| compound | space group | theory | result |
|---|---|---|---|
| Ti2IrPt | P4/mmm | DFT (r2SCAN) | N_3d(EF) of Ti in states/(eV·Ti atom) 0.94; N_5d(EF) of Ir in states/(eV·Ir atom) 0.27; N_5d(EF) of Pt in states/(eV·Pt atom) 0.19 |
| Sc6As3TeSe2 | C2/m, No. 12 | DFT (r2SCAN) | 5s orbital population per Te atom (occupied states) 1.7; occupied Te 5s band center relative to the Fermi level -12.70 eV; 5p orbital population per Te atom (occupied states) 4.7; occupied Te 5p band center relative to the Fermi level -4.25 eV; 4p orbital population per Se atom (occupied states) 4.8; occupied Se 4p band center relative to the Fermi level -4.71 eV |